Within r2SCAN, an O atom (bonded to 2 Ga and 2 Zn; to 3 Ga and 1 Zn without the defect; 1.83 Å from the defect) at an O vacancy (charge +2; the missing O was bonded to 2 Ga and 1 Zn; nearest metals Zn at 1.6 Å, Ga at 2.3 Å, Ga at 2.3 Å, Ga at 2.6 Å and Ga at 3.2 Å) in a-InGaZnO<sub>4</sub> (remark: not checked against measurements; a learned potential made the glass; without the cell's charged background, about 0.2 eV higher per unit of positive charge; with the core hole its sign may differ) is found to have an O 1s binding energy shift without final-state effects, relative to the O average in the defect-free film of 0.68 eV and an initial-state O 1s core-level binding energy shift relative to the same atom in the defect-free structure of 0.33 eV.